DFT results

We ran r2SCAN+D3(BJ) on a neutral S vacancy defect (site 6 of 10) in W4NbS10 (Cm) (30-atom cell, from the pure elements) and found that its defect formation energy is 3.44 eV.

When Sb substituting for P (next to 3 Al and 1 In) in InAl5N3P3 (P3m1) (1 in 12) is calculated with r2SCAN-L (remark: doubtful: it includes the strain energy of another functional's geometry), the substitution energy is 2.45 eV.

When a (001) slab of Zr2Hf2C3 (P-1) (16.8 Å film) is calculated with r²SCAN, the calculated band gap is 0.00 eV.

We ran optB88-vdW on a sheet of PtSSe (R-3m) (1 layer) and found that its calculated smallest direct gap is 1.620 eV.

We ran r²SCAN on Sb substituting for Mg in Mg2PN3 (Cmc21) (12.5% Sb) and found that its net spin moment of the cell is 1 μB and its largest spin moment on one atom is 0.180 μB.

We ran HSE on RbNa2H3 (Immm) and found that its volume is 18.5 Å³/atom.

When a Zr-for-Ca substitution in InCu4Ca (F-43m) (1 in 4) is calculated with rVV10, the density of states within about 0.4 eV of the Fermi level is 0.353 states/eV per atom.

When 9R-BaGeO3 is calculated with evGW@r2SCAN, the calculated band gap is 4.63 eV.

When a Br-for-S substitution (site 2 of 4) in Zn3Mg3S4Te2 (P3m1) (1 in 12) is calculated with HSE (remark: doubtful: the k-mesh, or the interpolation on it, may be too coarse), the calculated widest gap near the Fermi level is 1.061 eV.

We ran r²SCAN on a free-standing 2D crystal of ordered ScSbS0.5Te2.5 (remark: doubtful) and found that its electron affinity is 4.27 eV.

When neutral B at an interstitial site in Sn3AgPd12 (P4/mmm) (32-atom cell, from the pure elements) is calculated with optB88-vdW (remark: doubtful: it includes the strain energy of another functional's geometry), the defect formation energy is 0.01 eV.

We ran GGA-PBEsol on BiBaLiICl5 (P1) and found that its volume is 30.6 Å³/atom.

When a neutral S antisite on the Se site (site 7 of 7) in ordered VPtS0.5Se3.5 (Pm) (24-atom cell) is calculated with r2SCAN+D3(BJ), the density of states within about 0.4 eV of the Fermi level is 0.254 states/eV per atom, the spin polarisation near the Fermi level is 60.86 %, the net spin moment of the cell is 3.999 μB and the largest spin moment on one atom is 1.384 μB.

We ran r²SCAN on Ti substituting for Sc in Sc2FeCo3 (R-3m) (1 in 8) (remark: doubtful) and found that its density of states within about 0.4 eV of the Fermi level is 0.719 states/eV per atom, its spin polarisation near the Fermi level is -40.64 %, its net spin moment of the cell is 19.55 μB and its largest spin moment on one atom is 2.605 μB.

We ran N12 on a W-for-Cd substitution in chalcopyrite SnCdAs2 (1 in 8) and found that its calculated gap between filled and empty levels is 0.000 eV.

We ran MACE-MPA-0 (machine-learned potential) on NiRh5Ir4 (P4/mmm) and found that its energy of formation is 0.00 eV/atom.